Simulation summary

| crystal | space group | case | method | remark | result | measured |
|---|---|---|---|---|---|---|
| gas-phase dissociation GaMeBr2 → GaMeBr + Br | - | - | B2GP-PLYP-D3(BJ)//ωB97X-D3(BJ) | not checked against measurements | bond dissociation energy at 0 K 3.78 eV | - |
| wurtzite Al0.75Sc0.25N alloyed with Y at 16.7% of the cation sites | - | (0001) film at +1% biaxial strain, one quasi-random Al28Sc12Y8N48 cell, single domain | r²SCAN+rVV10 | not checked against measurements | elastic constant C11 258 GPa; elastic constant C12 140 GPa; elastic constant C13 126 GPa; elastic constant C33 181 GPa; elastic constant C44 98 GPa | - |
| an extra Mo atom in amorphous HfAl2O5 | - | charge 0, mean over cells | r²SCAN+rVV10 on r²SCAN geometries | not checked against measurements; a learned potential made the glass; a saddle is unconfirmed; a lower path may be missing | barrier to migrate 10 Å from its lowest site 3.37 eV | - |
| cyclo[CH2CH2CH2CH2CH2CH]* on Ru(10-15) | - | - | rev-vdW-DF2 | - | net Bader charge on the adsorbate -0.17 e; work function change on adsorption (one adsorbate per 1.35 nm²) -0.68 eV; highest harmonic wavenumber of the adsorbate 2983 cm-1 | - |
| initially bare amorphous Al2O3 surface after substitution of 2 Cl for each of 2.7 O atoms per nm² | - | 1.11 nm² cell | r²SCAN+rVV10 | a rebuilt layer, which a real surface needn't reach; from a provisional projection; one patch of a glass that a learned potential made | mean ICOHP of the intact back bonds to O before the modification (surface Al bonded to 1 Cl of the added atoms) -5.80 eV; mean ICOHP of the intact back bonds to O after the modification (surface Al bonded to 1 Cl of the added atoms) -5.51 eV | - |
| a regular Si-Si bond near the interface of nitrided SiO2 on Si(001) | - | 1.2 Å into the Si from interface 1, total charge 0, reaction: Si-Si + HF → Si-F + H-Si | HISS + transition-state theory with a kT/h prefactor | one path at one site in one model; not checked against measurements | log10 of the zero-point-corrected forward rate per second (at 125 °C) -7.8; log10 of the zero-point-corrected forward rate per second (at 400 °C) 0.9; log10 of the zero-point-corrected reverse rate per second (at 125 °C) -11.3; log10 of the zero-point-corrected reverse rate per second (at 400 °C) -1.2 | - |
| dissociation of NbOF⁻ into NbO and F⁻ in the gas phase | - | - | ωB97M-V//ωB97X-D3(BJ) | not checked against measurements; a ground state's spin is unsure | dissociation energy at 0 K 3.92 eV | - |
| Si3N4 (amorphous) | - | reaction Si-N + HCl → Si-Cl + H-N of one molecule with one Si-N bond, at one 1.68 Å bond picked as typical, with the attacked Si bonded to 4 N, and the leaving N to 3 Si at angles of 126° and 137° to the bond, in the product | r²SCAN+rVV10 | a learned potential made the glass; other bonds change too; the molecule splits at another bond first; the attacked bond doesn't fully break | Bader charge of the attacked Si 3.09 e; Bader charge of the leaving N -2.01 e; Bader charge of the molecule's Cl -0.79 e; Bader charge of the transferred H 0.43 e | - |
| a free-standing (101) film of 8 cation layers cut from polar orthorhombic (Pca21) HfO2 | - | polar axis c, with 3 NH3 taken up on each face per 36 Å² cell | r²SCAN+rVV10 | not checked against measurements; it may have no barrier to the lower form; only metastable | mean bond length of NH2 bound to 1 cation (at the polarization's negative face) 2.09 Å; mean Bader charge of NH2 bound to 1 cation (at the polarization's negative face) -0.62 e; mean Bader charge of NH3 bound to no cations (at the polarization's negative face) 0.01 e; mean bond length of NH3 bound to 1 cation (at the polarization's negative face) 2.30 Å; mean Bader charge of NH3 bound to 1 cation (at the polarization's negative face) 0.06 e; mean bond length of O bound to 2 cations (at the polarization's negative face) 1.98 Å | - |
| LuGe2 | Cmcm | - | PBEsol + Boltzmann transport | the same calculation in r2SCAN missed its lab check | phonon-limited resistivity at 373 K (along a) 24.7 μΩ cm; phonon-limited resistivity at 373 K (along b) 36.0 μΩ cm; phonon-limited resistivity at 373 K (along c) 17.0 μΩ cm; phonon-limited resistivity at 373 K (averaged over directions) 23.6 μΩ cm | - |
| t-HfO2:Ca (P42/nmc) with 3.12% Ca on the cation sublattice and 1.56% charge-compensating V_O on the O sublattice | - | clamped to the polar phase's (001) plane at -1% biaxial strain, in its own lowest orientation, one quasi-random Hf31CaO63 cell | r2SCAN | not checked against measurements; the tetragonal cell is distorted, and is tetragonal only on average | mean optical permittivity 4.66 | - |
| slab model of the tetragonal ZrO2 (101) surface (P42/nmc, free-standing, 5 cation layers) | - | indexed on a 3.6 × 3.6 × 5.2 Å cell, with 1 HCl taken up on each face per 45 Å² cell | r²SCAN+rVV10 | not checked against measurements; sensitive to the arrangement of H | magnitude of the difference between its faces' vacuum levels 0.01 eV; change in ionisation energy from the bare film (from the bulk band edge, mean of both faces) 0.56 eV | - |
| gas-phase electron-impact dissociative ionization RhOI2 + e⁻ → RhI2⁺ (rearranged) + O + 2e⁻ | - | - | ωB97M-V//ωB97X-D3(BJ) | not checked against measurements; unsure, as CCSD(T) disagrees | thermochemical threshold energy at 0 K 11.90 eV | - |
| TaCl5 surface species on a TaSi2(10-12) slab with silicon termination | - | - | r²SCAN+rVV10//rev-vdW-DF2 | the same calculation in rev-vdW-DF2 missed its lab check on binding energies | harmonic free energy of adsorption at 10 Pa (200 °C) -0.39 eV; harmonic free energy of adsorption at 10 Pa (300 °C) -0.10 eV; harmonic free energy of adsorption at 10 Pa (400 °C) 0.19 eV | - |
| aqueous cleavage of the Si-O bond of SiH2(OSiH3)-OSiH3 (a cluster model of hydrogen silsesquioxane) by acid hydrolysis with H3O⁺ | - | 3 further explicit waters, etchant at 1 mol/L, associative path | DLPNO-CCSD(T)/CBS//B3LYP-D4 plus ωB97M-V/SMD solvation | this method missed its lab check; probably too high, as the hydronium must stay beside the bond | Gibbs energy barrier at 25 °C (largest rise from the reactants or any minimum reached first) 89.0 kJ/mol; log10 of the Eyring rate per bond in s⁻¹ (25 °C, 1 mol/L of etchant) -2.8 | - |
| reaction NiCl2(g) + SiH3Cl(g) → NiSi(s) + Cl2(g) + H2(g) + HCl(g) | - | - | optB88-vdW//rev-vdW-DF2 | this method missed its lab check, putting depositions too far uphill | electronic reaction energy 0.16 eV; reaction free energy with each gas at 1 bar (200 °C) -0.18 eV; reaction free energy with each gas at 1 bar (300 °C) -0.24 eV; reaction free energy with each gas at 1 bar (400 °C) -0.31 eV | - |
| ion-pair production in the gas phase (e + TeBr(NH2) → TeBr⁺ + NH2⁻ + e) | - | - | B2GP-PLYP-D3(BJ)//ωB97X-D3(BJ) | not checked against measurements | thermochemical threshold energy at 0 K 10.24 eV | - |
| IrO(hfac) adsorbed on the Ir(211) surface | - | hfac: hexafluoroacetylacetonate | optB88-vdW//rev-vdW-DF2 | the same calculation in rev-vdW-DF2 missed its lab check | formation energy (against Ir(s), H2O(g), CH4(g), HF(g) and H2(g)) 8.24 eV | - |
| amorphous In-Ga-Zn oxide (In:Ga:Zn = 3:2:1) | - | O atom (neighbours In at 2.03 Å (which has 5 O), In at 2.07 Å (6 O), In at 2.09 Å (5 O)), defect-free, quenched sample 1 | r²SCAN ΔSCF | not checked against measurements; a learned potential made the glass | core-level O 1s binding-energy shift (relative to its element's mean in the defect-free film) -0.43 eV | - |
| CaF2-type nickel disilicide | - | Ga_{Si} | r2SCAN | not checked against measurements | isotropic principal value of the elastic dipole (positive if it expands the crystal) 1.0 eV | - |
| a-Si:H with 10 at.% H (H12Si108 model) | - | reaction Si-Si + NH3 → Si-NH2 + H-Si of one molecule with one Si-Si bond, at one 2.48 Å bond picked for a low transition state, with the attacked Si bonded to 1 H and 3 Si, and the leaving Si to 4 Si at angles of 101°, 118° and 126° to the bond | PBE0-D3(BJ) on r²SCAN+rVV10 geometries | a learned potential made the glass | calculated gap of the cell at Γ (before the molecule comes) 2.23 eV; calculated gap of the cell at Γ (with the molecule beside it, before it reacts) 2.08 eV; calculated gap of the cell at Γ (in the product) 2.20 eV | - |
| regular O site near the interface between amorphous InGa3Zn2O8 and amorphous Al2O3 on top of it | - | 5.2 Å into the amorphous Al2O3 from interface 1, total charge +1, reaction: O-H → H on another O, sought towards the channel's middle | HISS + transition-state theory with a kT/h prefactor | one path at one site in one model; the reactants have a lower arrangement; not checked against measurements | log10 of the zero-point-corrected forward rate per second (at 125 °C) 6.8; log10 of the zero-point-corrected forward rate per second (at 400 °C) 9.6 | - |
| the reaction Ru(tmm)(CO)3(g) + 4 SiHCl3(g) → RuSi(s) + 3 SiCl4(g) + 2 C2H2(g) + 3 CO(g) + 3 H2(g) | - | tmm: trimethylenemethane | ωB97M-V with measured sublimation enthalpies and rev-vdW-DF2's formation energy of the solid | this method missed its lab check | reaction enthalpy at 298 K 3.81 eV | - |
| amorphous SiO2 with 4.1 OH per nm² | - | (dimethylamino)trimethylsilane adsorbed, 1.45 nm² cell | transition-state theory on HSE06-D3(BJ)//r²SCAN+rVV10 | not checked against measurements; one patch of a glass that a learned potential made; the slab has a lower form | Arrhenius activation energy of molecular desorption (250 °C) 1.09 eV; log10 of the rate constant of molecular desorption in s⁻¹ (150 °C) 5.4; log10 of the rate constant of molecular desorption in s⁻¹ (250 °C) 7.9; log10 of the rate constant of molecular desorption in s⁻¹ (350 °C) 9.6; log10 of the rate constant of molecular desorption in s⁻¹ (450 °C) 10.8 | - |
| Ti occupying an interfacial Si site in the coincidence-matched Si-terminated CoSi2(111)/Ta-terminated WC-type TaN(0001) heterostructure | - | substituting on the most open Si site, one solute atom per 0.86 nm², matched at 7:12 surface cells, rotated by 10.9°, TaN strained by -2.2% and -2.2% | r2SCAN | not checked against measurements; an idealized interface, with no sites tried inside the TaN | segregation energy from a substitutional site in bulk CoSi2 (negative if bound) 1.31 eV | - |
| pristine Rh(111) | - | C atom (in C6H5CoO; bonded to O and Co, and to 3 Rh of the surface) of the adsorbed product of the step CoCp(CO)2 → Co(C5H5)(CO)* + CO*, coverage 1.01 per nm² | r²SCAN+rVV10 | the product may have lower forms | bond length C-O 1.23 Å; bond length C-Co 1.82 Å; shortest bond length C-Rh (to the surface) 2.10 Å; longest bond length C-Rh (to the surface) 2.33 Å; height above the adsorbate-free surface's top heavy atom 1.6 Å | - |
| clean Mo(110) surface versus an a-SiO2 surface with 4.1 OH groups per nm² | - | initial uptake of MoCl5 after the inhibitor pentanenitrile (100 Pa; a full layer wherever it stays), precursor at 10 Pa | transition-state theory on rev-vdW-DF2//r²SCAN+rVV10 (no better than guessing on published processes) | this method missed its lab check on sticking probabilities; first steps on ideal surfaces, not a film's selectivity; one patch of a glass that a learned potential made; the limits are for a further step that takes 1 s or no time; the slab has a lower form; this approach missed its lab check on selectivity; uptake on Mo(110) may be too high; uptake on SiO2 may be too low | lower limit of log10 of the uptake rate on Mo(110) over that on SiO2 (400 °C) -1.0; lower limit of log10 of the uptake rate on Mo(110) over that on SiO2 (550 °C) -3.3; upper limit of log10 of the uptake rate on Mo(110) over that on SiO2 (400 °C) 2.5; upper limit of log10 of the uptake rate on Mo(110) over that on SiO2 (550 °C) 2.8 | - |
| gas-phase reaction Pd(iPr-amd)2 → Pd(iPr-amd) + iPr-amd | - | iPr-amd: N,N'-diisopropylacetamidinato | a collision-limit estimate on r²SCAN-D4//PBE0-D3(BJ) | not checked against measurements | log10 of an upper bound on the high-pressure rate constant in s⁻¹ (200 °C) -12.6; log10 of an upper bound on the high-pressure rate constant in s⁻¹ (300 °C) -6.5; log10 of an upper bound on the high-pressure rate constant in s⁻¹ (400 °C) -2.2 | - |
| Mo | Im-3m | (311) surface, unreconstructed, vicinal to (211) | PBEsol | not checked against measurements | surface energy 3.45 J/m2 | Mo (bcc, Im-3m): mean surface energy 2.2 J/m² |
| fluorinated monoclinic HfO2(-111), with 18.3 F per nm² | - | reaction Hf(HCOO)3* + F* → Hf vacancy + HfF(HCOO)3(g) at a top Hf atom (originally bonded to already come out onto the surface, 6.3 Å from its site, and has 6 F), in a rebuilt form of the surface, 1.31 nm² cell | r²SCAN+rVV10 | not checked against measurements; the surface has many rebuilt forms, and lower ones may exist; the surface is metastable, as it has a lower form | desorption energy of the etch product 4.03 eV | - |
| amorphous In-Ga-Zn-O (In:Ga:Zn = 4:2:3) | - | In atom (bonded to 6 O; 3.80 Å from the defect) at an O vacancy holding one H (charge +1; as H on metal; the missing O was bonded to 2 In and 1 Zn; nearest metals In at 2.0 Å, Zn at 2.1 Å, In at 2.1 Å, Ga at 3.5 Å and In at 3.5 Å) | LAK on r²SCAN geometries | such values missed their lab check, which had only other elements; a learned potential made the glass | quadrupole coupling C_Q of ¹¹⁵In -104 MHz | - |
| amorphous Ga-Zn oxide (Ga:Zn = 2:1) | - | Ga atom (neighbours O at 1.81, 1.84, 1.86 and 1.87 Å; nearest metal Zn at 2.78 Å; 5.83 Å from the defect) at an O vacancy holding one H (charge 0; as H on metal; the missing O was bonded to 2 Ga and 1 Zn; nearest metals Zn at 1.9 Å, Ga at 2.0 Å, Ga at 2.5 Å, Ga at 2.7 Å and Ga at 3.2 Å) | LAK on r²SCAN geometries | a learned potential made the glass; this form is never the stable one in HSE06 | net s spin on the atom (in its PAW sphere) 0.003 electrons; net p spin on the atom (in its PAW sphere) 0.003 electrons; net d spin on the atom (in its PAW sphere) 0.001 electrons | - |